Simulation summary

r2SCAN+rVV10 predicts that the band of the O-H stretch of OH bonded to Hf (the 3rd highest in wavenumber of 3 such; one mode per cell) at the reacting site before the step Hf-O-H* + SiMe3(NMe2) → Hf-O-SiMe3* + HNMe2 (earlier: HfCl4 binds at O-H and loses Cl as HCl, then H2O replaces the grafted group's Cl with OH, releasing HCl (three times)) on (101)-oriented alpha-cristobalite SiO₂ with 4.9 Q3 Si-OH surface sites per nm² (1.6 nm² per periodic cell) has an average length of the stretching bonds of 0.962 Å and a Cartesian IFC between the bonded atoms in the bond direction of 49.6 eV/Å².

r2SCAN+rVV10 predicts that the band of the scissor of NH2 bonded to Hf and Si (mixed with the scissor of NH2 bonded to Hf; scissor of NH2 bonded to Si; 2 modes per cell) at the reacting site before the step N-H* + N-Hf(NH2)3* → (N)2Hf(NH2)2* + NH3 (earlier: HfCl4 binds at N-H and loses Cl as HCl, then NH3 replaces the grafted group's Cl with NH2, releasing HCl (three times)) on β-Si₃N₄(0001) surface terminated with 6.0 NH₂ and 6.0 NH per nm² (1.5 nm² per periodic cell) (remark: such values missed their lab check in r2SCAN+rVV10) has a harmonic vibrational frequency (intensity-weighted average) of 1574 cm^-1 and a harmonic frequency with H replaced by D of 1163 cm^-1.

r²SCAN gives cleavage fracture along a (1̄11) sheet of H_i defects in hafnium oxide (P2₁/c) (baddeleyite-type, cell axes ordered a < b < c, β = 100°, H density 4.57 nm⁻² or 2 per primitive 2D cell, charge-neutral, split between atomic layers spaced 0.67 Å, O outermost on each side) a cohesive stress at a rigid separation of 0.25 Å of 23.3 GPa, a cohesive stress at a rigid separation of 0.39 Å of 25.5 GPa, a cohesive stress at a rigid separation of 0.45 Å of 25.4 GPa, a cohesive stress at a rigid separation of 0.65 Å of 22.5 GPa, a cohesive stress at a rigid separation of 0.9 Å of 17.2 GPa and a cohesive stress at a rigid separation of 1.4 Å of 8.94 GPa.

HSE06 at r2SCAN's lattice gives C on Al's site next to La on Al's site in alpha-Al2O3 (R-3c) (charge -1, C1 symmetry) a ⟨d(C–O)⟩ over 2 O neighbors of the defect C of 1.340 Å.

harmonic transition-state theory on rev-vdW-DF2 gives the decomposition of surface-bound Si₃H₈ to surface-bound SiH₃SiH₂SiH₂ and H on Si-terminated CoSi₂(111) bearing an EtCp precoverage of 3.4 per nm² (slab cell with a surface area of 1.49 nm²) (remark: this method missed its lab check on clean surfaces' barriers; the layer has a lower arrangement that the search missed; the barrier may be too high, as the path starts above the reactants' lowest state) a log10 of the forward rate constant in s⁻¹ at 200 °C of -9.2, a log10 of the forward rate constant in s⁻¹ at 300 °C of -5.7, a log10 of the forward rate constant in s⁻¹ at 400 °C of -3.3 and a log₁₀ of the reaction probability per gas-surface collision at 300 °C, without blocking by the layer of -18.7.

r2SCAN+rVV10 with HSE06 band edges gives interstitial Si in BiSbTe3 (P2/m) (an ordered alloy) (remark: a lower state may be missing; a further charge may be stable; this method missed its lab check) a most positive stable charge state of 4 e and a lowest stable charge state of 0.00 e.

HSE predicts that germanium-site calcium (Ca(Ge)) in cristobalite-like germanium diselenide (I4̄2d) (remark: a further charge may be stable) has a most positive stable charge state of 0.00 e and a lowest stable charge state of -2 e.

LDA on r2SCAN+rVV10 geometries predicts that a shorted capacitor of wurtzite Al0.67Sc0.33N (0001) between Pt(111) electrodes (8 cation planes thick, ordered alloy with zigzag chains of the rarer cation, fcc Pt strained to fit the film, abrupt single-domain model, with Sc in place of all the outermost cations at its top interface, polarized away from the top interface) (remark: the same calculation in HSE06 missed its lab check) has an electron barrier Φe at the interface with negative bound polarization charge of 1.91 eV, a Φn (P pointing toward the interface) of 1.72 eV, a Φp (P pointing away from the interface) of 0.72 eV and a p-type SBH (polarization into the interface) of 0.91 eV.

rev-vdW-DF2//r2SCAN+rVV10 predicts that the reaction In(CH3)2* → InCH3* + CH3* (decomposition of an adsorbed fragment; the group's CH3 moves to a surface Ga atom that is three or more bonds from its site, and its In atom bonds to a surface As atom that is two bonds from its site) at two bonded surface atoms (Ga-CH3 and As-In(CH3)2) on otherwise clean GaAs(110) (1.35 nm² cell) (remark: r2SCAN+rVV10 missed its lab check on barriers; the saddle covers only part of the step; the surface rearranged as it relaxed) has a reaction barrier referenced to the starting point of the path of 0.28 eV.

r2SCAN+rVV10 predicts that a T-phase (P42/nmc) ZrO₂ (001) film with 6 layers of metal ions and vacuum on both sides (hkl in the 3.6 × 3.6 × 5.2 Å cell setting, 2 HCl/26 Å² adsorbed on each face) (remark: not checked against measurements; the bare film is only metastable; sensitive to the arrangement of H) has an IE shift vs. bare film (from bulk Ev, avg. of both faces) of 1.10 eV.

HSE predicts that a Si vacancy near the interface of SiO2 on 4H-SiC(1-100) (2.8 Å into the 4H-SiC from interface 1, at a site bonded to 4 C) (remark: one site in one model; one charge is only metastable; this method missed its lab check) has a vertical transition level for charge -3 to -4 above the VBM of 4H-SiC of 3.96 eV, a lattice relaxation energy following the vertical -3 → -4 transition of 0.44 eV, a vertical transition level for charge -4 to -3 above the VBM of 4H-SiC of 3.09 eV, a lattice relaxation energy following the vertical -4 → -3 transition of 0.42 eV and a configuration coordinate displacement ΔQ for the -3/-4 transition of 0.9 amu^½ Å.

harmonic transition-state theory on optB88-vdW//rev-vdW-DF2 gives the reaction Rh(EtCp)(CO)2* + O* → Rh(cyclo[C(CHCH3)CHCHCHCH])(CO)2* + OH* on Rh(111) precovered with 7.6 O per nm² (1.57 nm² cell) (remark: the same calculation in rev-vdW-DF2 missed its lab check on clean surfaces' barriers; the layer rearranges into a higher form than its reference, and a lower one may exist; the layer has a lower arrangement that the search missed; the search may have missed a lower arrangement of the layer; may be too fast, as any rise to the separated fragments isn't counted) a log10 k_fwd (s⁻¹ per site, unit coverages) at 200 °C of 6.7, a log10 k_fwd (s⁻¹ per site, unit coverages) at 300 °C of 7.7 and a log10 k_fwd (s⁻¹ per site, unit coverages) at 400 °C of 8.5.

r²SCAN gives an O atom (bonded to 1 In, 2 Ga and 1 Zn; 2.99 Å from the defect) at interstitial H (charge +1; as a hydroxyl; nearest metals Ga at 2.4 Å, Ga at 2.6 Å, In at 2.8 Å, In at 3.1 Å and Zn at 3.3 Å) in InGaZnO₄ in a low-density amorphous state at 5.24 g/cm³ (remark: not checked against measurements; a learned potential made the glass; includes a lasting rearrangement of the glass; without the cell's charged background, about 0.2 eV higher per unit of positive charge; with the core hole its sign may differ) an O 1s BE shift (initial state only) vs. mean O BE of the defect-free film of -0.34 eV and an O 1s BE shift (initial state only, same atom, defective minus pristine) of 0.16 eV.

r²SCAN predicts that B on Ga's site next to Ca on Ga's site in wurtzite GaN (P63mc) (charge 0, Cs symmetry, local vibrational mode: the 4th highest of 9, mostly of atoms other than the defect's B) (remark: may lie within the host's longitudinal optical band) has a harmonic vibrational frequency of 752 cm^-1.

HSE06 (partly with r2SCAN force constants) + T-matrix and Boltzmann transport gives indium-site gadolinium (Gd(In)) in bixbyite indium oxide (Ia3̄) (C2 site of the In sublattice, no net charge, 1x10^20 defects per cm^3) (remark: the same calculation in r2SCAN missed its lab check) a mean phonon-defect scattering rate τ⁻¹ at 0.5 THz from the mass perturbation VM alone of 0.0020 ns⁻¹, a mean phonon-defect scattering rate τ⁻¹ at 1 THz from the mass perturbation VM alone of 0.034 ns⁻¹, a mean phonon-defect scattering rate τ⁻¹ at 1.5 THz from the mass perturbation VM alone of 0.20 ns⁻¹, a mean phonon-defect scattering rate τ⁻¹ at 2 THz from the mass perturbation VM alone of 0.83 ns⁻¹, a mean phonon-defect scattering rate τ⁻¹ at 3 THz from the mass perturbation VM alone of 7.4 ns⁻¹ and a mean phonon-defect scattering rate τ⁻¹ at 4 THz from the mass perturbation VM alone of 12 ns⁻¹.

r²SCAN gives iridium monosilicide(100) surface (Pnma) (MnP-type structure, axes b < a < c, 16.6 Å slab, with a stepped cut in a cell of 6.50 × 7.06 Å at 63°, on one of the slab's two faces, for the outermost Si atom) a Bader charge (lower of 2 distinct values) of 0.95 e, a Bader partial charge QB (max. of 2 distinct values) of 1.17 e, a distance from silicon to the closest iridium atom (lesser of 2 distinct values) of 2.264 Å and a distance from silicon to the closest iridium atom (greater of 2 distinct values) of 2.352 Å.

r²SCAN predicts that diffusion of the pair of substitutional B and a vacancy on Si sites along the coincidence interface of Si-terminated NiSi2(111) with O-terminated α-quartz SiO2(0001) (7:4 coincidence cell, rotation angle 19.1°, SiO₂ strained by 2.4% and 2.4%) (remark: this method missed its lab check; an idealized interface) has an E_segr vs the same defect in bulk NiSi₂ (<0 = bound) of -0.41 eV.

HSE06//r2SCAN+rVV10 gives H-passivated 4H-SiC(0001̄), one H on each outermost C, after 6.1 HCl per nm² have been taken up (0.98 nm² slab cell) (remark: a rebuilt layer, which a real surface needn't reach; on the hexagonally stacked one of this polytype's two terraces; r2SCAN+rVV10 missed its lab check on level shifts) a shift of the vacuum level from the unmodified surface, relative to the potential deep in the slab of 1.49 eV.

CCSD(T)//ωB97X-D3(BJ) predicts that the gas-phase dissociative ionization e⁻ + TeMe(NiPr2) → TeMe + NiPr2⁺ (rearranged) + 2 e⁻ (remark: not checked against measurements) has a thermodynamic energy threshold E_thr at 0 K of 6.40 eV.

PBEsol on r2SCAN geometries predicts that migration of the hafnium interstitial in Ta₅N₆ (P6₃/mcm) (remark: not checked against measurements; a lower path may be missing; may be a little too low, as the path may rely on the cell's periodic images) has a barrier to migration parallel to the (001) plane of 5.49 eV, an Em (3D), upper bound of 6.85 eV, a transition-state solution energy of Hf, highest saddle, vs. elemental bulk Hf of 5.12 eV and an Em for the direct interstitial mechanism, solute never residing on a host site of 15.37 eV.

LAK ΔSCF on r2SCAN geometries gives the nearest metal to an H on metal at an O vacancy holding one H (charge +1) in amorphous Ga₂O₃ (a-Ga₂O₃) (remark: not checked against measurements; a learned potential made the glass; some sites include a lasting rearrangement of the glass) an intersite spread in the chemical shift of the Ga 2p photoelectron binding energy (1σ, restricted to the 24 sites where that atom is Ga) of 0.23 eV.

HSE predicts that Cu on Ge's site in diamond-cubic Ge (Fd-3m) (at the measured lattice, charge -1, spin 1, about C3v symmetry, nucleus: Ge with 4 Ge at 2.45 Å, 6.2 Å from the atom with the most spin, mean of 3 alike) (remark: the ground state is unsure; probably depends on the cell's size; sensitive to the k-mesh; the isotropic part lacks core polarization) has an isotropic component of the germanium-73 hyperfine tensor of -1.76 MHz and a ⁷³Ge dipolar hyperfine constant T (A∥ = a_iso + 2T) of -0.63 MHz.

HSE predicts that Hg on Al's site in wurtzite AlN (P63mc) (charge 0, spin 1/2, about C3v symmetry, nucleus: Al with 4 N at 1.87 to 1.89 Å, 1.89 Å from the atom with the most spin, mean of 3 alike) has an aluminum-27 nuclear quadrupole coupling eQV_zz/h of 4.70 MHz, an asymmetry parameter of the electric-field-gradient (EFG) tensor of 0.07, a net spin within the atom's Voronoi cell of -0.002 electrons, a PAW-sphere s spin population of the atom of -0.002 electrons, a p contribution to the site's PAW-sphere spin magnetisation of -0.004 electrons and a d contribution to the site's PAW-sphere spin magnetisation of 0.003 electrons.

PBEsol + non-self-consistent spin-orbit coupling on rescaled r2SCAN geometries gives a free-standing 1.79 nm thick (100) film of TaC (Fm-3m) (8 atomic layers, 300 K, current along [001]) (remark: not checked against measurements) a conductance per unit width in the ballistic limit of 21.3 G₀/nm, a Sharvin conductance per unit cross section GSh/A of 0.930 ×10¹⁵ S/m², a ballistic conductance per unit area relative to bulk of 0.981 and a ratio of electrical conductivity to that of the bulk for a common constant relaxation time of 0.796.

ωB97M-V//ωB97X-D3(BJ) predicts that the gas-phase dissociative ionization e⁻ + Fe(CO)3(PF3) → Fe(CO)3⁺ + PF3 + 2 e⁻ (remark: not checked against measurements; far from the other functionals; a ground state's spin is unsure) has a thermodynamic energy threshold E_thr at 0 K of 7.91 eV.

HSE predicts that a Ga-site vacancy close to the Al₂SiO₅/GaN(0001) interface (d = 4.1 Å from interface 2 into GaN, (0001̄) N-face of GaN abutting Al₂SiO₅, NN: 4 N) (remark: one site in one model; this method missed its lab check) has an isotropic HFCC (14N) of the atom with the largest spin population, charge state +4 of 33.8 MHz.

HSE predicts that fluorine incorporated in place of oxygen in an amorphous In-Ga-O network (In-to-Ga ratio of 1 to 5) (in place of an O atom that had three Ga nearest neighbors at 1.87, 1.91 and 1.92 Å) (remark: a learned potential made the glass; not checked against measurements; one site in one model; includes a lasting rearrangement of the glass) has a Fermi level, counted upwards from the conduction band minimum, at which the ion takes two electrons and parts into a neutral O vacancy and a distant ion (charge +1) of 0.28 eV.

RPBE ΔSCF on r2SCAN+rVV10 geometries predicts that a Si atom (bonded to 2 H and 2 N, and to Si and 2 Ti of the surface) of intact adsorbed SiH2(NHtBu)2 on bare C54-phase TiSi₂(001) (adsorbed at an areal density of 0.64/nm²) (remark: not checked against measurements; the thin slab distorts; the surface is metastable, as it has a lower form; at best metastable, as a reacted form is lower) has a core-level Si 2p3/2 binding-energy shift (relative to Si bonded to 2 H and 2 N in gaseous SiH2(NHtBu)2, after adding the adsorbate-free surface's work function) of -1.26 eV.

r2SCAN+rVV10 predicts that rutile-type SnO₂(110) with an adsorbed coverage of 6.2 H per nm² on the initially bare surface (1.29 nm² slab cell) (remark: a rebuilt layer, which a real surface needn't reach; electrons probably enter the slab's conduction band, so it's sensitive to the cell and method; sensitive to the slab's thickness) has a mean QTAIM (Bader) atomic charge of added H bonded to 1 O of 0.60 e and a mean H-O bond length for added H bonded to 1 O of 0.970 Å.

PBEsol ΔSCF on r2SCAN+rVV10 geometries predicts that a C atom (in C6H15O3Si; bonded to 3 H and C; one of 3 alike) of reacted Si(OEt)4 (split into C6H15FO3Si (with F from the slab, with no bond to the surface) and C2H5O (on Si)) on dimerized Si(100) (2×1) with a monolayer of F, one on each dimer atom (adsorbed at an areal density of 0.85/nm²) (remark: not checked against measurements; other products may be lower) has a C 1s chemical shift with respect to C bonded to 3 H and C in tetraethoxysilane vapor of -0.21 eV.

HSE06 on r2SCAN+rVV10 geometries predicts that polar orthorhombic (Pca21) HfO₂ with Mg on 6.25% of the cation sites and compensating vacancies on 3.12% of the O sites (Hf₃₀Mg₂O₆₂ SQS supercell, one configuration, matched to the polar phase's (111) plane at +2% biaxial strain, own lowest-energy orientation) (remark: not checked against measurements) has a highest occupied level relative to that of the polar Pca2_1 film, aligned at the anions of 0.03 eV and a conduction-band-minimum shift from the polar Pca21 film's value, anion-aligned of 0.14 eV.

rev-vdW-DF2//r2SCAN+rVV10 gives the reaction N2H4 → NH2* + NH2* (dissociative adsorption) on bare Au(111) surface (in-plane supercell area 1.16 nm²) (remark: r2SCAN+rVV10 missed its lab check on barriers) a surface reaction barrier from the adsorbed reactant, E_act of 1.40 eV, a transition-state energy relative to the separated reactants of 0.66 eV and an Ea,rev of -0.02 eV.